cobalt interstitial in amorphous SiOCN with 11% hydrogen, mean over cells' lowest sites
functional: PBEsol on r²SCAN geometries
remark: not checked against measurements; the glass is a bond-switching model; this method may prefer other sites
(+1/+2) defect level above the top of the valence band: 0.30 eV
(0/+1) defect level above the top of the valence band: 1.07 eV
(-1/0) defect level above the top of the valence band: 3.10 eV